Computed values

| formula | case | method | remark | result |
|---|---|---|---|---|
| WO3(001) (monoclinic, clean surface) | ordered monolayer of the thiol C6HF5S (R-SH → RS* + H*, R = pentafluorophenyl, H* on a surface anion), grafting density 3.69 molecules/nm², 2 per simulation cell | rev-vdW-DF2 | protons moved, so the layer isn't quite the equation's product | mean number of surface anchoring bonds 1 per molecule; mean molecule–substrate sulfur–tungsten bond distance 3.04 Å |
| bare CoSi2(111), ending in a Si-Co-Si trilayer | ordered monolayer of the thiol C6H6S (R-SH → RS* + ½ H2, R = phenyl), grafting density 4.1 molecules/nm², 2 per simulation cell | rev-vdW-DF2 | - | mean number of surface anchoring bonds 2 per molecule; mean molecule–substrate sulfur–silicon bond distance 2.23 Å; mean molecule–substrate sulfur–cobalt bond distance 2.36 Å |
| clean Ta(110) | ordered monolayer of the carboxylic acid C3H6O2 (R-COOH → RCOO* + ½ H2, R = ethyl), grafting density 4.35 molecules/nm², 1 per simulation cell | rev-vdW-DF2 | a carboxylate has bent over, and binds through its carbon too | mean number of surface anchoring bonds 9 per molecule; mean molecule–substrate oxygen–tantalum bond distance 2.32 Å; mean molecule–substrate carbon–tantalum bond distance 2.51 Å |
| bare (110) surface of NiAl | ordered monolayer of the carboxylic acid C7HF5O2 (R-COOH → RCOO* + ½ H2, R = pentafluorophenyl), grafting density 3.46 molecules/nm², 2 per simulation cell | rev-vdW-DF2 | - | mean number of surface anchoring bonds 2 per molecule; mean molecule–substrate oxygen–aluminum bond distance 1.89 Å |
| clean Ir(111) | ordered monolayer of the phosphonic acid C7H9O3P (R-PO(OH)2 → RPO3H* + ½ H2, R = benzyl), grafting density 5.24 molecules/nm², 2 per simulation cell | rev-vdW-DF2 | - | mean number of surface anchoring bonds 2 per molecule; mean molecule–substrate oxygen–iridium bond distance 2.15 Å |
| bare AlN(10-10) | ordered monolayer of the thiol C6HF5S (R-SH → RS* + H*, R = pentafluorophenyl, H* on a surface anion), 4.32 molecules per nm², 2 per cell | rev-vdW-DF2 | - | mean number of surface anchoring bonds 2 per molecule; mean molecule–substrate sulfur–aluminum bond distance 2.50 Å |
| clean Al(111) | ordered monolayer of the alkyne C8H6 (R-C≡CH → RCC* + ½ H2, R = phenyl), grafting density 4.15 molecules/nm², 2 per simulation cell | rev-vdW-DF2 | - | mean number of surface anchoring bonds 3 per molecule; mean molecule–substrate carbon–aluminum bond distance 2.09 Å |
| clean Ag(111) | ordered monolayer of the phosphonic acid C6H2F5O3P (R-PO(OH)2 → RPO3H* + ½ H2, R = pentafluorophenyl), grafting density 3.97 molecules/nm², 2 per simulation cell | rev-vdW-DF2 | - | mean number of surface anchoring bonds 2.5 per molecule; mean molecule–substrate oxygen–silver bond distance 2.36 Å |
| bare wurtzite ZnO(10-10) | ordered monolayer of the thiol C6H6S (R-SH → RS* + H*, R = phenyl, H* on a surface anion), 2.98 molecules per nm², 1 per cell | rev-vdW-DF2 | - | mean number of surface anchoring bonds 2 per molecule; mean molecule–substrate sulfur–zinc bond distance 2.41 Å |
| bare (100) surface of MgO | ordered monolayer of the thiol C6H6S (R-SH → RS* + H*, R = phenyl, H* on a surface anion), grafting density 4.55 molecules/nm², 2 per simulation cell | rev-vdW-DF2 | protons moved, so the layer isn't quite the equation's product | mean number of surface anchoring bonds 1 per molecule; mean molecule–substrate sulfur–magnesium bond distance 2.72 Å |
| clean Cu(111) | ordered monolayer of the phosphonic acid C6H2F5O3P (R-PO(OH)2 → RPO3H* + ½ H2, R = pentafluorophenyl), grafting density 3.64 molecules/nm², 2 per simulation cell | rev-vdW-DF2 | - | mean number of surface anchoring bonds 2 per molecule |
| clean Pt(111) | ordered monolayer of the phosphonic acid C7H9O3P (R-PO(OH)2 → RPO3H* + ½ H2, R = benzyl), grafting density 3.75 molecules/nm², 1 per simulation cell | rev-vdW-DF2 | includes a rearrangement of the surface | mean number of surface anchoring bonds 2 per molecule; mean molecule–substrate oxygen–platinum bond distance 2.23 Å |
| uncoated rutile-phase TiO2(110) | ordered monolayer of the sulfonic acid C6H6O3S (R-SO3H → RSO3* + H*, R = phenyl, H* on a surface anion), grafting density 5.23 molecules/nm², 2 per simulation cell | rev-vdW-DF2 | sensitive to the slab's thickness; not every molecule is bonded to the surface; protons moved, so the layer isn't quite the equation's product | mean number of surface anchoring bonds 1 per molecule; mean molecule–substrate oxygen–titanium bond distance 2.11 Å |
| clean Nb(110) | ordered monolayer of the phosphonic acid C6H7O3P (R-PO(OH)2 → RPO3H* + ½ H2, R = phenyl), grafting density 3.72 molecules/nm², 2 per simulation cell | rev-vdW-DF2 | a ring has leant over, and binds through its carbons; a proton has passed between the heads, so the equation gives their average form | mean number of surface anchoring bonds 8.5 per molecule; mean molecule–substrate oxygen–niobium bond distance 2.29 Å; mean molecule–substrate carbon–niobium bond distance 2.44 Å |
| clean W(110) | ordered monolayer of the carboxylic acid C8H8O2 (R-COOH → RCOO* + ½ H2, R = benzyl), grafting density 3.54 molecules/nm², 1 per simulation cell | rev-vdW-DF2 | - | mean number of surface anchoring bonds 2 per molecule; mean molecule–substrate oxygen–tungsten bond distance 2.09 Å |
| bare rutile GeO2(110) | ordered monolayer of the sulfonic acid C6H6O3S (R-SO3H → RSO3* + H*, R = phenyl, H* on a surface anion), 3.74 molecules per nm², 2 per cell | rev-vdW-DF2 | sensitive to the slab's thickness | mean number of surface anchoring bonds 1.5 per molecule; mean molecule–substrate oxygen–germanium bond distance 2.00 Å |